Computed values

ScHO (P21/c) by r2SCAN+rVV10 → magnetic moment 0.0 Bohr magnetons per atom